First-principles data

r²SCAN+DMFT at 600 K with a fixed double counting predicts that Y2Co7B3 (P6/mmm, hexagonal) has a relative DMFT spectral weight of the magnetic ions at the poorer gap edge (taken as 0 for no gap or a gap set by a wide band) of 0.00 %.
DFT (r2SCAN) gives Al2Si2O7 (C2/c, monoclinic) a r2SCAN-calculated ε_inf of 2.71.